transition-state theory on r2SCAN+rVV10 run on a-SiO2 (4.1 OH/nm²), reaction O-H* + Ir(MeCp)(chd) → O-Ir(chd)* + MeCpH (Ir(MeCp)(chd) = (1,3-cyclohexadiene)(methylcyclopentadienyl)iridium) at a full inhibitor layer of (dimethylamino)trimethylsilane (bound by SiMe3(NMe2) + H* → SiC3H9* + C2H7N; 2.8 per nm²), less one molecule per cell,, 1.45 nm² supercell, gas pressure 10 Pa (remark: not checked against measurements; one patch of a glass that a learned potential made; the slab has a lower form; with estimated vibrations) finished: log10 of the net rate per site in s⁻¹, ignoring competing reactions (150 °C) = -15.5, log10 of the net rate per site in s⁻¹, ignoring competing reactions (250 °C) = -12.7, log10 of the net rate per site in s⁻¹, ignoring competing reactions (350 °C) = -10.8
HSE06-D3(BJ)//r2SCAN+rVV10 with a ωB97M-V cluster correction run on 2×1-reconstructed Si(100) with both atoms of each dimer terminated by one H apiece, reaction Si-H* + Ru(dmpd)2 → Si-Ru(dmpd)* + Hdmpd (with further changes of bonds; Ru(dmpd)2 = bis(2,4-dimethylpentadienyl)ruthenium), supercell area of 1.18 nm² (remark: not checked against measurements) finished: reaction energy (from the separated reactants to the adsorbed products) = -0.68 eV
HSE06-D3(BJ)//r2SCAN+rVV10 run on a-HfO2 (6.7 OH/nm²), reaction O-H* + HfCp(OMe)3 → O-Hf(OMe)3* + CpH (HfCp(OMe)3 = (cyclopentadienyl)trimethoxohafnium) at a full inhibitor layer of aniline (bound by aniline + OH* → C6H6N* + H2O; 4.2 per nm²), less one molecule per cell,, supercell area of 1.19 nm² (remark: not checked against measurements; one patch of a glass that a learned potential made) finished: reaction energy (from the separated reactants to the adsorbed products) = -0.56 eV, reaction energy (from the separated reactants to the separated products) = -0.55 eV
transition-state theory on rev-vdW-DF2//r2SCAN+rVV10 run on amorphous MoO3 with 4.1 OH per nm² (a model of molybdenum's native oxide), reaction [C4H12NSi]* + Ru(tmm)(CO)3 → [C4H12NSi]Ru(tmm)(CO)2* + CO (Ru(tmm)(CO)3 = tricarbonyl(trimethylenemethane)ruthenium) at a full inhibitor layer of bis(dimethylamino)dimethylsilane (bound by SiMe2(NMe2)2 + H* → SiC4H12N* + C2H7N; 2.0 per nm²), less one molecule per cell,, 1.46 nm² cell, gas at 10 Pa (remark: not checked against measurements; from a constrained structure, not a true saddle; its electronic state is in doubt; one patch of a glass that a learned potential made; with estimated vibrations) finished: log10 of the net rate per site in s⁻¹, ignoring competing reactions (150 °C) = -15.2, log10 of the net rate per site in s⁻¹, ignoring competing reactions (250 °C) = -12.6, log10 of the net rate per site in s⁻¹, ignoring competing reactions (350 °C) = -10.8
rev-vdW-DF2//r2SCAN+rVV10 run on Ru(0001) (clean surface), reaction Ta(NtBu)(NMe2)3 → C10H26N4Ta* + H* (by C-H scission; Ta(NtBu)(NMe2)3 = (tert-butylimido)tris(dimethylamido)tantalum) at a full inhibitor layer of butanethiol (bound by BuSH → C4H9S* + ½ H2; 5.7 per nm²), less one molecule per cell,, supercell area of 1.57 nm² (remark: not checked against measurements) finished: reaction energy (from the separated reactants to the adsorbed products) = 1.53 eV
transition-state theory on HSE06-D3(BJ)//r2SCAN+rVV10 run on hydroxylated hexagonal La2O3(0001), with 10.0 OH per nm², reaction [C6H6N]* + Ru(EtCp)2 → EtCp* + [C6H6N]Ru(EtCp) (Ru(EtCp)2 = bis(ethylcyclopentadienyl)ruthenium) at a full inhibitor layer of aniline (bound by aniline + OH* → C6H6N* + H2O; 3.3 per nm²), 1.20 nm² cell, gas at 10 Pa (remark: not checked against measurements; from a constrained structure, not a true saddle; the final products' energy is unknown; the slab has a lower form; the surface has many forms, and lower ones may exist; with estimated vibrations) finished: log10 of the net rate per site in s⁻¹, ignoring competing reactions (150 °C) = -63.1, log10 of the net rate per site in s⁻¹, ignoring competing reactions (250 °C) = -51.3, log10 of the net rate per site in s⁻¹, ignoring competing reactions (350 °C) = -43.3
transition-state theory on rev-vdW-DF2//r2SCAN+rVV10 run on amorphous WO3 with 4.1 OH per nm² (a model of tungsten's native oxide), carrying the product of O-H* + MoCl5 → O-MoCl4* + HCl, reaction MoCl4* + H2 → MoHCl3* + HCl, 1.46 nm² cell, gas at 10 Pa (remark: not checked against measurements; one patch of a glass that a learned potential made; the precursor's own reaction is doubtful) finished: Arrhenius activation energy of the reaction from the adsorbed state (250 °C) = 0.99 eV, log10 of the rate constant of the reaction from the adsorbed state in s⁻¹ (250 °C) = -0.1, log10 of the reverse rate constant in s⁻¹ (250 °C) = 11.6, log10 of the reaction probability per collision (250 °C) = -12.0
optB88-vdW//r2SCAN+rVV10 run on W(110) (clean surface), reaction [C6H5N]H* + Mo(NtBu)2(NMe2)2 → [C6H5N]Mo(NtBu)2(NMe2)* + HNMe2 (Mo(NtBu)2(NMe2)2 = bis(tert-butylimido)bis(dimethylamido)molybdenum) at a full inhibitor layer of aniline (bound by aniline → C6H6N* + ½ H2; 2.7 per nm²), less one molecule per cell,, supercell area of 1.48 nm² (remark: not checked against measurements) finished: transition-state energy (relative to the separated reactants) = -0.50 eV, activation barrier (from the adsorbed state) = 0.85 eV, reaction energy (from the separated reactants to the adsorbed products) = -0.99 eV, reaction energy (from the separated reactants to the separated products) = -1.53 eV
transition-state theory on rev-vdW-DF2//r2SCAN+rVV10 (no better than guessing on published processes) run on bare Mo(110) relative to amorphous HfO2 carrying F at 6.7 nm⁻², initial uptake of MoCl5 with no inhibitor, precursor pressure at the surface 10 Pa (remark: this method missed its lab check on sticking probabilities; first steps on ideal surfaces, not a film's selectivity; one patch of a glass that a learned potential made; the limits are for a further step that takes 1 s or no time; the slab has a lower form; this approach missed its lab check on selectivity; uptake on Mo(110) may be too high; uptake on fluorinated HfO2 may be too low) finished: lower limit of log10 of the uptake rate on Mo(110) over that on fluorinated HfO2 (250 °C) = 0.0, lower limit of log10 of the uptake rate on Mo(110) over that on fluorinated HfO2 (400 °C) = 0.0, lower limit of log10 of the uptake rate on Mo(110) over that on fluorinated HfO2 (550 °C) = 0.0, upper limit of log10 of the uptake rate on Mo(110) over that on fluorinated HfO2 (250 °C) = 2.1, upper limit of log10 of the uptake rate on Mo(110) over that on fluorinated HfO2 (400 °C) = 5.5, upper limit of log10 of the uptake rate on Mo(110) over that on fluorinated HfO2 (550 °C) = 7.6
transition-state theory on optB88-vdW//r2SCAN+rVV10 run on bare Cu(111), bis(acetylacetonato)dicarbonylruthenium adsorbed on a full inhibitor layer of aniline (bound by aniline → C6H6N* + ½ H2; 5.4 per nm²), less one molecule per cell,, 1.48 nm² cell, gas at 10 Pa (remark: not checked against measurements; with estimated vibrations) finished: log10 of the equilibrium fractional coverage by the intact molecule, ignoring reactions (250 °C) = -8.2
rev-vdW-DF2//r2SCAN+rVV10 run on adsorbate-free (111) surface of CoSi2 whose outermost trilayer is Si-Co-Si, reaction Ru(tmm)(CO)3 → Ru(tmm)(CO)2* + CO* (with further changes of bonds; Ru(tmm)(CO)3 = tricarbonyl(trimethylenemethane)ruthenium), supercell area of 1.10 nm² (remark: not checked against measurements; other bonds change too) finished: reaction energy (from the separated reactants to the adsorbed products) = -2.47 eV
optB88-vdW//r2SCAN+rVV10 run on a-InGaZnO4 (6.9 OH/nm²), bis(ethylbenzene)molybdenum adsorbed, supercell area of 1.16 nm² (remark: not checked against measurements; an electron probably moves on adsorption; one patch of a glass that a learned potential made; the slab has a lower form) finished: molecular adsorption energy (negative if bound) = -1.60 eV